{"formula": "Im-3m Li(100) on P41212 Ti5Si4(101)", "xc": "r2SCAN+rVV10", "ideal work of separation (W_sep) [J m-2]": 2.07, "d_min (film–substrate) [Å]": 2.47, "junction contact potential [eV]": -1.66}